Computed values

compound & space group & method & calculated energy band gap [eV] \\
\hline
Ge$_2$Si$_3$ & Cm, no. 8 & rSCAN & 0.69 \\